Computed values

bare Ru(0001) slab, C atom (bonded to O and Ru, and to 3 Ru of the surface; one of 3 alike) of intact adsorbed tricarbonyl(1,3-cyclohexadiene)ruthenium, coverage 0.99 per nm²
functional: r²SCAN on r²SCAN+rVV10 geometries
remark: at best metastable, as a reacted form is lower
Bader charge of C (ground state): 0.43 e
Bader charge of C (with the core hole, counting its charge): -0.26 e
adsorbate's gain of Bader electrons with the core hole (which overstates the charge transfer): 1.07
range of the initial-state C 1s shifts over the like atoms (highest less lowest): 0.10 eV

Ir(111), with a quarter layer of O in fcc hollows (2×2), C atom (in C14H17Ru; bonded to 3 H and C) of the adsorbed product of the step Ru(EtCp)2 → C14H17Ru* + H* (Ru(EtCp)2 dissociates at a C-H bond of an ethyl's CH3), coverage 0.98 per nm²
functional: r²SCAN on r²SCAN+rVV10 geometries
remark: the product may have lower forms
Bader charge of C (ground state): -0.04 e
Bader charge of C (with the core hole, counting its charge): -1.10 e
adsorbate's gain of Bader electrons with the core hole (which overstates the charge transfer): 0.35

gaseous tert-butylamine (tBuNH2), C atom (bonded to N and 3 C), isolated molecule
functional: r²SCAN on r²SCAN+rVV10 geometries
Bader charge of C (ground state): 0.42 e
Bader charge of C (with the core hole, counting its charge): -0.70 e

Mo(110), with half a layer of O in threefold hollows (2×1), C atom (bonded to H, 2 C and Ru; one of 6 alike) of intact adsorbed (benzene)(1,3-cyclohexadiene)ruthenium, coverage 0.89 per nm²
functional: r²SCAN on r²SCAN+rVV10 geometries
remark: partly dissociated, with a bond stretched by over 18%; at best metastable, as a reacted form is lower
Bader charge of C (ground state): -0.12 e
Bader charge of C (with the core hole, counting its charge): -1.26 e
adsorbate's gain of Bader electrons with the core hole (which overstates the charge transfer): 0.68
range of the initial-state C 1s shifts over the like atoms (highest less lowest): 0.44 eV